Calculated properties

HSE06 ΔSCF run on SiO2/strained-Si0.75Ge0.25(001) (in-plane lattice constant of Si), Si atom (bonded to 1 H at 1.53 Å, 2 O at 1.67 to 1.68 Å and 2 Si at 2.37 to 2.58 Å; bonded to the added H; 0.4 Å into the Si0.75Ge0.25 from the interface) at interstitial H (charge -1; 0.7 Å into the amorphous SiO2 from the interface) in a stack (remark: atoms' shifts narrowly missed their lab check; one small model of the interface; the alloy is an ordered stand-in; the frozen core made Si's shifts 12% too large in test molecules) finished: Si 2p CLS vs. the mean BE in the defect-free Si0.75Ge0.25 interior = 0.96 eV
scalar-relativistic r2SCAN run on isolated system of one neutral cadmium atom and one neutral lanthanum atom, state: lowest found, energy reference: free atoms (remark: not checked against measurements) finished: two-body interaction energy at 0.8 Å separation = 727.2 eV, two-body interaction energy at 0.9 Å separation = 455.3 eV, two-body interaction energy at 1 Å separation = 285.5 eV
scalar-relativistic ωB97M-V run on isolated system of one neutral tin atom and one neutral tantalum atom, state: lowest found, energy reference: free atoms (remark: not checked against measurements) finished: two-body interaction energy at 0.9 Å separation = 439.1 eV, two-body interaction energy at 1 Å separation = 278.1 eV
PBE0-D3(BJ)/SMD//B3LYP-D4 run on H3PO4-induced Ti–N bond rupture in the oxidized titanium nitride surface model Ti(OH)3-NHTi(OH)3 under aqueous conditions, 3 additional explicit water molecules, 1 M etchant, pathway in which the metal first binds the incoming group (remark: this method missed its lab check; the metal has fewer neighbors than in many solids, so may react far more easily than its film; the metal may hold too few waters; ωB97M-V's barriers on metals are below measured ones; forms with a further bridge, which can be much lower, were left out) finished: Gibbs energy of activation at 25 °C taken as the largest increase from the reactants or any preceding minimum = 32.4 kJ/mol, log10 k (Eyring, per bond, k in s⁻¹, 25 °C, 1 M etchant) = 7.1